When a surface Si atom (bonded to 3 O, and to O of the adsorbate; 3.3 Å below the adsorbate-free surface's top heavy atom) beside adsorbed atomic O on non-crystalline SiO2 carrying 4.1 fluorine atoms per nm² of surface (0.69 nm⁻² coverage) is calculated with HSE06 ΔSCF on r2SCAN+rVV10 geometries (remark: its lab check passed, but had no case like this; one small patch, and a learned potential made the glass; the surface is metastable, as it has a lower form; a bond of the surface opens), the core-level Si 2p3/2 binding energy (from the vacuum level of the adsorbate-free surface, calibrated to one measured line) is 109.41 eV and the core-level Si 2p3/2 binding-energy shift (relative to the substrate's own line) is -0.16 eV.